Crystal  Symmetry  Theory  Remark  Formation energy per atom [eV per atom]
BaYAgS2Te  Cmcm  r2SCAN+D3(BJ)-ATM  doubtful: it includes the strain energy of another functional's geometry  -1.75
Zr2CN  Pmma  DFT-r2SCAN  -  -1.38